When the (110) surface of VWMoRu (space group F-43m) (4.3 Å film) is calculated with PBEsol, the work function is 4.59 eV.
We ran HSE06 on tetragonal Y₄Co₄InGa (space group P4/m) (remark: doubtful: it relaxed to a cell whose proportions differ from the given one's by over 8%) and found that its polycrystalline P-wave velocity is 4.410 km/s, its transverse acoustic velocity vT in polycrystalline form is 2.608 km/s and its θD^el is 312.1 K.
When orthorhombic Ba₆ZnHg₂In₃ (space group Immm) is calculated with HSE06, the density of states N(E) averaged over approximately EF ± 0.4 eV is 0.676 states/eV per atom and the mixing enthalpy with respect to Fm3̄m Ba₂ZnIn and Fm3̄m Ba₂HgIn is -0.009 meV per atom.
When a neutral Li-site vacancy (V(Li)) in hexagonal KLiSO₄ (42-atom cell) is calculated with revTPSS, the calculated widest gap in the density of states around EF is 5.963 eV and the calculated energy gap between occupied and unoccupied states is 0.000 eV.
When C replacing P (C(P)) (next to 4 Nb, 4 P and 1 Ta) in tetragonal TaNbSi₂P₂ (space group P4mm) (1 in 16) is calculated with r2SCAN, the unit-cell parameter a is 3.410 Å, the lattice constant c is 7.752 Å and the relative change in volume per atom is -0.689 %.
When the (110) tetragonal Ta₅Mo₃ surface (space group P4/mmm) (6.8 Å film) is calculated with PBEsol, the density of states N(E) averaged over approximately EF ± 0.2 eV is 0.950 states/eV per atom.
When a neutral He interstitial in Ca3MgIn12 (space group P4/mmm) (32-atom cell) is calculated with r2SCAN, the maximum host-atom displacement is 0.361 Å.
We ran WC on rhombohedral Ti₂RhNiSb₂ (space group R3m) and found that its density of states N(E) averaged over approximately EF ± 0.4 eV is 0.967 states/eV per atom.
When Sb substituting for Cu in SrCu3O4 (space group Pm-3n) (1 in 12) is calculated with HSE06, the substitution energy E_sub is -0.96 eV.
We ran r2SCAN on a neutral Mo-site vacancy (V(Mo)) in rhombohedral ScMo₂Fe₉ (space group R3̄m) (36-atom cell) (remark: doubtful: a reported test of magnetic order or of stability may not show what is said of it) and found that its total spin moment per cell is 54.02 μ_B.
We ran HSE06 on the (010) monoclinic In₃GaPAs₃ surface (space group Cm) (4.2 Å film) and found that its conduction band minimum below the vacuum level is 3.33 eV.
When the (101) surface of Co5Si (space group P4/mmm) (9.9 Å film) is calculated with PBEsol, the surface formation energy is 2.60 J/m².
When the (001) monoclinic Au₃InSbBi surface (space group P2₁/m) (8.8 Å film) is calculated with r2SCAN, the density of states N(E) averaged over approximately EF ± 0.2 eV is 0.380 states/eV per atom.
When tetragonal Ba₄Zr₃O₁₀ (space group I4/mmm) is calculated with r2SCAN, the unit-cell parameter a is 4.205 Å and the lattice constant c is 30.25 Å.
We ran B1WC on Hf5S6Se2Te2 (space group Cm) and found that its calculated widest gap in the density of states around EF is 0.699 eV and its calculated energy gap between occupied and unoccupied states is 0.699 eV.
We ran revTPSS on Ru replacing Rh (Ru(Rh)) in tetragonal RhIrAl₄ (space group P4/mmm) (1 in 4) (remark: doubtful: it includes the strain energy of another functional's geometry) and found that its substitution energy E_sub is 0.51 eV.